Computed values

Mn2IrCo2NiGa2 (P-4m2), Fe substituting for Co (site 1 of 2), 1 in 8; PBEsol+DMFT; largest screened d-shell local moment in the paramagnetic phase 3.494 μ_B; largest instantaneous d-shell moment m_inst 3.666 μ_B
lutetium iron germanide (LuFe4Ge2) (P42/mnm); PBEsol+DMFT; largest screened d-shell local moment in the paramagnetic phase 0.795 μ_B; largest instantaneous d-shell moment m_inst 1.931 μ_B; mass enhancement m*/m 2.086
NbV4Mn5 intermetallic (P4/mmm), (110) face, t_film = 4.1 Å; PBEsol+DMFT; largest screened d-shell local moment in the paramagnetic phase 1.457 μ_B; largest instantaneous d-shell moment m_inst 2.537 μ_B; mass enhancement m*/m 2.114
WO3 (Pbcn), Fe substituting for W, 1 in 8; PBEsol+DMFT; largest screened d-shell local moment in the paramagnetic phase 2.083 μ_B; largest instantaneous d-shell moment m_inst 2.542 μ_B
Co2Fe6Ni6PdPt (Fmm2); PBEsol+DMFT; largest screened d-shell local moment in the paramagnetic phase 2.595 μ_B; largest instantaneous d-shell moment m_inst 2.805 μ_B
Fe3PdPt3Ni2 intermetallic (Cm); PBEsol+DMFT; largest screened d-shell local moment in the paramagnetic phase 2.753 μ_B; largest instantaneous d-shell moment m_inst 2.925 μ_B
indium nickel germanide (InNiGe) (F-43m), (110) face, t_film = 4.2 Å; PBEsol+DMFT; largest screened d-shell local moment in the paramagnetic phase 0.064 μ_B; largest instantaneous d-shell moment m_inst 0.978 μ_B; mass enhancement m*/m 1.183
baddeleyite-type TiO2 (P21/c), Mn substituting for Ti, 1 in 8; PBEsol+DMFT; largest screened d-shell local moment in the paramagnetic phase 2.957 μ_B; largest instantaneous d-shell moment m_inst 3.162 μ_B
SrNi4Ga2 intermetallic (I4/mcm), (101) face, t_film = 5.2 Å; PBEsol+DMFT; largest screened d-shell local moment in the paramagnetic phase 0.250 μ_B; largest instantaneous d-shell moment m_inst 0.998 μ_B; mass enhancement m*/m 1.586
RuPd7 intermetallic (Fm-3m), substitutional nickel impurity at the ruthenium site (Ni_Ru), 1 of 4 replaced; PBEsol+DMFT; largest screened d-shell local moment in the paramagnetic phase 0.795 μ_B; largest instantaneous d-shell moment m_inst 1.783 μ_B
barium iron silicide (BaFeSi3) (I4mm), (100) face, t_film = 10.6 Å; PBEsol+DMFT; largest screened d-shell local moment in the paramagnetic phase 1.929 μ_B; largest instantaneous d-shell moment m_inst 2.333 μ_B; mass enhancement m*/m 2.384
Co3Pd, (0001) film, about 8 Å thick, with Ni for the outermost Pd; PBEsol+DMFT; largest screened d-shell local moment in the paramagnetic phase 1.421 μ_B; largest instantaneous d-shell moment m_inst 1.821 μ_B; mass enhancement m*/m 3.560
Ta2MoCo8Ni intermetallic (P3m1), neutral molybdenum-on-tantalum antisite (Mo_Ta) (next to 10 Co, 3 Ni and 3 Ta), 36-atom supercell; PBEsol+DMFT; largest screened d-shell local moment in the paramagnetic phase 0.638 μ_B; largest instantaneous d-shell moment m_inst 1.797 μ_B
Ba2ZrMoO6 (I4/mmm); PBEsol+DMFT; largest screened d-shell local moment in the paramagnetic phase 1.620 μ_B; largest instantaneous d-shell moment m_inst 2.093 μ_B
HfO7Si2V (C2), neutral oxygen-site vacancy (v_O) (site 2 of 4), 33-atom supercell; PBEsol+DMFT; largest screened d-shell local moment in the paramagnetic phase 2.952 μ_B; largest instantaneous d-shell moment m_inst 3.012 μ_B
FeIrMnAl intermetallic (F-43m); PBEsol+DMFT; largest screened d-shell local moment in the paramagnetic phase 2.605 μ_B; largest instantaneous d-shell moment m_inst 3.051 μ_B
zirconium vanadium nitride (ZrVN2) (I41/amd); PBEsol+DMFT (remark: not the ground state); largest screened d-shell local moment in the paramagnetic phase 2.363 μ_B; largest instantaneous d-shell moment m_inst 2.654 μ_B
manganese tungsten oxide (Mn3WO6) (R-3); PBEsol+DMFT (remark: not the ground state); largest screened d-shell local moment in the paramagnetic phase 4.836 μ_B; largest instantaneous d-shell moment m_inst 4.853 μ_B
Mn4FeAl5 intermetallic (P4/mmm), neutral aluminum-site vacancy (V_Al) (site 1 of 3), 40-atom supercell; PBEsol+DMFT; largest screened d-shell local moment in the paramagnetic phase 2.533 μ_B; largest instantaneous d-shell moment m_inst 2.946 μ_B
TiNb2Mo6 intermetallic (P-1); PBEsol+DMFT; largest screened d-shell local moment in the paramagnetic phase 0.142 μ_B; largest instantaneous d-shell moment m_inst 1.758 μ_B; mass enhancement m*/m 1.111
Ti2Co3Al intermetallic (Cmmm), (100) face, t_film = 6.2 Å; PBEsol+DMFT; largest screened d-shell local moment in the paramagnetic phase 0.340 μ_B; largest instantaneous d-shell moment m_inst 1.628 μ_B; mass enhancement m*/m 1.407
IrRhAl2 intermetallic (Fm-3m), (110) face, t_film = 4.2 Å; PBEsol+DMFT; largest screened d-shell local moment in the paramagnetic phase 0.078 μ_B; largest instantaneous d-shell moment m_inst 1.118 μ_B; mass enhancement m*/m 1.056
Hf3Co2Ga4 intermetallic (P-6); PBEsol+DMFT; largest screened d-shell local moment in the paramagnetic phase 0.144 μ_B; largest instantaneous d-shell moment m_inst 1.445 μ_B
Mn2Fe3Pd3Ni2 intermetallic (P4mm), (110) face, t_film = 3.8 Å; PBEsol+DMFT (remark: not the ground state); largest screened d-shell local moment in the paramagnetic phase 4.123 μ_B; largest instantaneous d-shell moment m_inst 4.183 μ_B